First-principles data

zircon (ZrSiO4), La_{Zr}-La_{Zr} complex, q = +2, S = 2, approximate C2 symmetry / DD-PBE0 on HSE06 geometries (remark: the defect's images may have set the spin's place) / spin population summed over all La atoms 0.02 electrons / spin population summed over all O atoms 4.12 electrons / spin population summed over all Si atoms -0.05 electrons / spin population summed over all Zr atoms -0.08 electrons